1. PrPaO4 (I41/amd): DFT-r2SCAN (remark: 4f levels left out) calculated band gap 3.1 eV